Calculations on an O-vacancy defect close to the Al2O3 (amorphous)/ZnO(11-20) heterointerface (in the amorphous Al2O3, 0.5 Å away from interface 1) with r2SCAN meta-GGA (remark: one site in one model; one charge is only metastable; a lower structure may be missing; the same calculation in HSE06 missed its lab check) yield a (+2/0) charge transition level above the VBM of ZnO of 2.49 eV.